Computed values

Calculations on ordered AuMg0.5Zn0.5 (space group P4/mmm) with GGA-PBEsol yield a mean atomic volume of 16.2 Å^3/atom.